{"compound": "Si: the Si(001) surface with 3 Ge and 2 H added, and 1 Si removed, structure 2296ab", "method": "PBEsol", "E_rel (start = 0) [eV]": -0.34}
{"compound": "SiO2: α-quartz with 1 C, 2 O and 1 H added, and 1 Si removed, in charge state +1, structure 64fe17", "method": "PBEsol", "E_rel (start = 0) [eV]": -0.38}
{"compound": "HfO2: polar orthorhombic HfO2 with 1 Al and 3 H added, and 1 Hf removed, structure 32f306", "method": "PBEsol", "E_rel (start = 0) [eV]": -1.01}
{"compound": "Al2O3: α-Al2O3 with 3 H added, in charge state +1, structure b10630", "method": "PBEsol", "E_rel (start = 0) [eV]": 1.05}
{"compound": "In2O3: In2O3 with 1 N and 2 H added, in charge state −1, structure 80c711", "method": "PBEsol", "E_rel (start = 0) [eV]": -2.60}
{"compound": "BN: monolayer hexagonal BN with 2 C and 2 O added, structure 01e4f2", "method": "r²SCAN", "E_rel (start = 0) [eV]": -0.95}
{"compound": "GaN: the GaN(10−10) surface with 1 Mg and 1 O added, structure 563e2b", "method": "PBEsol", "E_rel (start = 0) [eV]": -0.27}